Calculated properties

crystal  system  method  remark  result
C on O's site with added H near the interface of amorphous Al2O3 on amorphous In3GaZn2O8  0.3 Å into the amorphous Al2O3 from interface 1  TASK  one site in one model; a metastable level in HSE06; the same calculation in HSE06 missed its lab check  E(0/-1) − EV, with EV of amorphous In₃GaZn₂O₈ 1.01 eV
substitutional C on an O site near the amorphous HfO₂/amorphous In₃GaZn₂O₈ interface  6.4 Å deep in a-In₃GaZn₂O₈, measured from interface 2  HSE06  one site in one model; one charge is only metastable; includes a wider rearrangement of the stack; this method missed its lab check  E(+6/+5) − EV, with EV of amorphous In₃GaZn₂O₈ 4.13 eV